DFT results

- CsRbPtCl₃Br₃ in R3m, No. 160: PBE elastic stiffness c44 4.47 GPa, maximum phonon frequency at Γ (simulation cell) 302.2 cm⁻¹, enthalpy of mixing ΔH_mix from the R3m end members Rb₂PtCl₃Br₃ and Cs₂PtCl₃Br₃ 1.940 meV atom⁻¹
- HfZr2TiO8 in C222, neutral Hf-on-Zr antisite, 36-atom cell: PBEsol theoretical max. energy gap near EF 3.040 eV, theoretical E_LUMO − E_HOMO 3.040 eV
- Nb₂S₅ in C2, No. 5: r2SCAN (remark: doubtful: it relaxed to a cell whose proportions differ from the given one's by over 8%) atomic volume 25.0 Å^3/atom
- hexagonal MnNiGe in P63/mmc: PW91 mean density of states in a window of roughly ±0.4 eV centred on EF 0.677 states/eV per atom, spin polarisation near the Fermi level -17.03 %, highest spin moment of any atom 2.868 μ_B
- AlBNP in P3m1, No. 156, Sn_Al center, 1 in every 9 substituted: PBEsol lattice constant a 3.176 Å, length of lattice vector c 5.364 Å, mean distance between the dopant and its 3 nearest neighbours 2.135 Å, volume change per atom 2.436 %
- In4Se3S in C2/m, sheet, 1 layer: revPBE+D3 effective mass of electrons 0.21 m₀
- TaNbP4 in Cm: r2SCAN lattice constant a 8.859 Å, cell parameter along the b axis 3.295 Å, length of lattice vector c 7.538 Å
- GaAlN₂, thin film exposing the (100) face, ~10 Å slab cut parallel to the {11-20} planes of the hexagonal parent structure: PBE IP 5.85 eV
- InGa₂N₃ in Cm, No. 8, Cd_In center (site 1 of 2), 1 in every 4 substituted: PBEsol (remark: doubtful) M_tot per cell 0.090 μ_B, highest spin moment of any atom 0.030 μ_B
- Al₆PAs₃Sb₂ in Pmm2, No. 25, neutral V_Sb center (site 1 of 2), periodic cell with 24 atoms: HSE06 (remark: doubtful: the moment doesn't fit the electron count, so bands are partly filled on this k-mesh) theoretical E_LUMO − E_HOMO 0.000 eV, M_tot per cell 0.750 μ_B, highest spin moment of any atom 0.041 μ_B
- KF in Fm-3m, (001) surface, 13.5 Å film: PBEsol theoretical band-gap energy 5.38 eV [experiment: bulk KF (rock salt, Fm-3m): band gap 10.8 eV (mostly low-temperature values)]
- TiSnS4 in C2/m, sheet, 2 layers: rev-vdW-DF2 WF 6.51 eV
- CdZn₂Te₃ in P3m1, No. 156, neutral Zn_Cd center, periodic cell with 24 atoms: r²SCAN+D4 theoretical max. energy gap near EF 1.435 eV, theoretical E_LUMO − E_HOMO 1.435 eV
- LiPt in P-6m2: PBEsol avg. Fermi velocity vF 8.685 10⁵ m/s
- GeSiO₄ in C222₁, No. 20: MACE-MPA-0 (machine-learned potential) atomic volume 16.4 Å^3/atom
- BiSbSe2Te in R3m, sheet, 2 layers: LDA IP 5.40 eV